First-principles data

formula & symmetry & case & functional & conduction band minimum below the vacuum level [eV] \\
\hline
(100) CsVSSe2 surface & P-1 & 10.9 Å thin film & SOGGA & 3.8 \\
BeZnS2 & - & (010)-oriented film, film thickness ca. 12 Å, Miller–Bravais indices {10-10} in the hexagonal parent, Se substitution at the outermost S positions & HSE & 2.5 \\